{"formula": "monoclinic Ta2NbVO10", "sg": "Pm, no. 6", "xc": "HSE06", "computed E_gap [eV]": 2.79}
{"formula": "TlGaSeTe", "case": "As_Te in a sheet, with 11.1% arsenic", "xc": "PBEsol", "remark": "doubtful", "vacuum work function [eV]": 4.83}
{"formula": "TiMoSi4", "sg": "F222", "case": "(110) surface, 4.0 Å film", "xc": "SevenNet-l3i5 (machine-learned potential)", "surface formation energy [J/m2]": 1.50}
{"formula": "monoclinic ordered Si0.5Ge0.5O2", "sg": "P21, no. 4", "case": "(100)-oriented surface, 13.0 Å thick film", "xc": "PBEsol", "valence band maximum below the vacuum level [eV]": 6.98}
{"formula": "monoclinic PbSnBr4", "sg": "C2/m, no. 12", "xc": "GLLB-SC", "remark": "doubtful", "harmonic average of the effective mass of holes over crystal directions [mₑ]": 2.286}
{"formula": "In3AsSb2", "sg": "I-4m2", "case": "(100) surface, 9.2 Å film", "xc": "HSE03", "EA [eV]": 3.91}
{"formula": "C54 TiSi2", "case": "(001)-oriented surface, 6.4 Å thick film", "lab value": "TiSi2 (Fddd): work function 3.95 eV", "xc": "LDA", "vacuum work function [eV]": 3.81}
{"formula": "cubic SnS2", "sg": "Fd-3m, no. 227", "xc": "PBEsol", "cell parameter a [Å]": 10.34}